{"compound": "eta-carbide-type Mo3Fe2GeN", "method": "LDA", "density [g/cm³]": 9.84, "states at Fermi level [per eV per atom]": 0.54}
{"compound": "CsLaS2", "space_group": "P63/mmc, #194", "method": "r²SCAN+rVV10", "density [g/cm³]": 4.33, "energy above competing phases [meV/atom]": -130, "cohesive energy [eV/atom]": 4.97}
{"compound": "KBa2IO6", "space_group": "Fm-3m, #225", "method": "r2SCAN", "density [g/cm³]": 5.54, "energy above competing phases [meV/atom]": 17, "cohesive energy [eV/atom]": 4.24}
{"compound": "CaMoF5", "space_group": "C2/c, #15", "method": "PBE", "density [g/cm³]": 3.37, "energy above competing phases [meV/atom]": 65, "cohesive energy [eV/atom]": 4.94}
{"compound": "Mn2SiTe4", "space_group": "P-4m2, #115", "method": "r²SCAN+rVV10", "density [g/cm³]": 5.20, "energy above competing phases [meV/atom]": 74, "cohesive energy [eV/atom]": 3.41}
{"compound": "La4C2Cl5", "space_group": "P2/m, #10", "method": "r²SCAN+rVV10", "density [g/cm³]": 4.53, "cohesive energy [eV/atom]": 5.52, "states at Fermi level [per eV per atom]": 0.139}
{"compound": "rock-salt CaSe", "method": "r²SCAN+rVV10", "density [g/cm³]": 3.83, "cohesive energy [eV/atom]": 4.79, "lab value": "density = 3.806 g/cm³, cohesive energy = 4.01 eV per atom (six-coordinate structure)"}
{"compound": "MnPS3", "space_group": "C2/m, #12", "method": "r²SCAN+rVV10", "density [g/cm³]": 2.96, "energy above competing phases [meV/atom]": -90, "cohesive energy [eV/atom]": 3.92}